{"formula": "Al2PSb", "sg": "R3m", "case": "+2.25% uniaxial strain along [0001]", "xc": "r2SCAN meta-GGA", "volume per atom [A^3/atom]": 25.1}
{"formula": "orthorhombic AlGaAsSb", "sg": "#26", "case": "-0.5% (100) biaxial strain", "xc": "r2SCAN meta-GGA", "volume per atom [A^3/atom]": 25.7}
{"formula": "monoclinic Sn2Ge2S3Se", "sg": "#8", "xc": "SevenNet-l3i5 (machine-learned potential)", "remark": "doubtful: it relaxed to a cell whose proportions differ from the given one's by over 8%; without LO-TO splitting", "highest phonon wavenumber at q = 0 (without LO–TO splitting) [cm⁻¹]": 253}
{"formula": "trigonal RhIrBaO6", "sg": "#149", "case": "under uniaxial strain of +1% in the [0001] direction, other dimensions fixed", "xc": "MN15-L", "computed bandgap [eV]": 0.00}
{"formula": "ZrNbV4", "sg": "F-43m", "xc": "HSE06 hybrid DFT", "ΔHf [eV atom⁻¹]": 0.03}
{"formula": "rhombohedral Al3PdSc2", "sg": "#166", "xc": "DFT (PBEsol)", "bulk modulus B [GPa]": 109}
{"formula": "tetragonal AlCuNi2", "sg": "#139", "case": "+1% (001) biaxial strain", "xc": "PET-OMat-S (machine-learned potential)", "remark": "without LO-TO splitting", "highest phonon wavenumber at q = 0 (without LO–TO splitting) [cm⁻¹]": 321}
{"formula": "PbBi2TiO6", "sg": "R3", "xc": "r²SCAN+rVV10", "computed bandgap [eV]": 2.25}
{"formula": "tetragonal MgIn2", "sg": "#140", "xc": "HSE06 hybrid DFT", "lowest optical-branch frequency at the BZ center (negative for an imaginary mode) [cm⁻¹]": 26.02}
{"formula": "TlMgInI2Br4", "sg": "C2", "xc": "r2SCAN meta-GGA", "a-axis length [Å]": 7.178, "b-axis length [Å]": 12.24, "unit-cell parameter c [Å]": 7.448, "theoretical density [g/cm^3]": 4.660, "⟨dNN⟩ [Å]": 2.794, "β angle of the conventional unit cell [deg]": 93.03}
{"formula": "trigonal TiHf2S6", "sg": "#164", "case": "biaxially strained by +2% in the (0001) plane, cell otherwise fixed", "xc": "MACE-MPA-0+D3(BJ) (machine-learned potential)", "lowest optical-branch frequency at the BZ center (negative for an imaginary mode) [cm⁻¹]": -78.01}
{"formula": "tetragonal ordered CdSe0.25Te0.75", "sg": "#121", "xc": "HLE16", "computed bandgap [eV]": 1.55}